First-principles data

Crystal & Case & Theory & Remark & Lower limit of log10 of the uptake-rate ratio Cu(111)/SiO2 at 150 °C & Lower limit of log10 of the uptake-rate ratio Cu(111)/SiO2 at 250 °C & log10(uptake rate on Cu(111) / uptake rate on SiO2) at 150 °C, upper limit & log10(uptake rate on Cu(111) / uptake rate on SiO2) at 250 °C, upper limit \\
\hline
pristine Cu(111) compared to a-SiO2 with a surface OH density of 4.1 per nm² & initial uptake of trichloro(cyclopentadienyl)hafnium after the inhibitor (dimethylamino)trimethylsilane (100 Pa; a layer with a one-molecule gap in each cell wherever it stays), partial pressure of the precursor: 10 Pa & transition-state theory on r2SCAN+rVV10 (no better than guessing on published processes) & this method missed its lab check on sticking probabilities; first steps on ideal surfaces, not a film's selectivity; one patch of a glass that a learned potential made; the limits are for a further step that takes 1 s or no time; the slab has a lower form; this approach missed its lab check on selectivity; uptake on SiO2 may be too high & 3.2 & 0.3 & 6.0 & 6.0 \\